First-principles data

[HSE06 ΔSCF on r2SCAN+rVV10 geometries] surface-hydroxylated m-HfO2(-111) (2.3 OH_t and 2.3 OH_br per nm²), surface Hf atom (bonded to 6 O, and to C and Zn of the adsorbate; 1.6 Å below the adsorbate-free surface's top heavy atom) beside intact adsorbed ZnMe2, coverage 0.76 per nm² (remark: its lab check passed, but had no case like this; its calibration, in a metal, may not carry over; less sure for a transition metal in a compound): Hf 4f7/2 BE (vs. E_vac of the adsorbate-free surface, one-point calibration to experiment) = 21.51 eV